CuFeRh2O5 (P63/mmc)
functional: r2SCAN+U
density ρ: 6.60 g/cc
energy above the lowest-energy combination of other phases: 35 meV atom⁻¹

Mn₂PbAs (P3̄m1)
functional: r2SCAN meta-GGA
density ρ: 7.56 g/cc
cohesive energy per atom: 3.20 eV per atom
DOS at the Fermi level: 0.455 per eV per atom

Ce₃EuErN₅ (P3̄m1)
functional: r2SCAN meta-GGA
density ρ: 8.47 g/cc
energy above the lowest-energy combination of other phases: 16 meV atom⁻¹
DOS at the Fermi level: 0.71 per eV per atom

Pb₅Ti₆SnO₁₈ (C2/m)
functional: r2SCAN+rVV10
density ρ: 6.67 g/cc
energy above the lowest-energy combination of other phases: 28 meV atom⁻¹
cohesive energy per atom: 5.90 eV per atom

PNO5 (P21)
functional: r2SCAN+rVV10
density ρ: 2.45 g/cc
energy above the lowest-energy combination of other phases: 39 meV atom⁻¹
cohesive energy per atom: 4.37 eV per atom

MgSi2P2S2 (Fdd2)
functional: r2SCAN meta-GGA
density ρ: 2.38 g/cc
energy above the lowest-energy combination of other phases: 24 meV atom⁻¹
cohesive energy per atom: 4.11 eV per atom

BiSnSbO₆ (P312)
functional: r2SCAN meta-GGA
density ρ: 7.34 g/cc
energy above the lowest-energy combination of other phases: 30 meV atom⁻¹
cohesive energy per atom: 4.40 eV per atom

WSi₃ (I4/mmm)
functional: r2SCAN meta-GGA
density ρ: 7.62 g/cc
energy above the lowest-energy combination of other phases: 308 meV atom⁻¹
cohesive energy per atom: 5.42 eV per atom
DOS at the Fermi level: 0.22 per eV per atom

Ca₂CoO₄ (Fddd)
functional: r2SCAN meta-GGA
density ρ: 3.45 g/cc
energy above the lowest-energy combination of other phases: 58 meV atom⁻¹
cohesive energy per atom: 5.21 eV per atom

Fe₂SeS₂ (Cc)
functional: r2SCAN+rVV10
density ρ: 3.94 g/cc
energy above the lowest-energy combination of other phases: 105 meV atom⁻¹
cohesive energy per atom: 4.14 eV per atom

NaCu₂MnTc₄O₁₂ (Immm)
functional: r2SCAN+U+rVV10
density ρ: 6.29 g/cc
energy above the lowest-energy combination of other phases: -6 meV atom⁻¹

Y₇B (Pmmn)
functional: r2SCAN meta-GGA
density ρ: 4.42 g/cc
energy above the lowest-energy combination of other phases: 16 meV atom⁻¹
cohesive energy per atom: 4.48 eV per atom
DOS at the Fermi level: 0.78 per eV per atom